{"formula": "titanium tin sulfide (TiSn3S8)", "sg": "R-3m", "xc": "GLLB-SC", "theoretical bandgap [eV]": 1.33}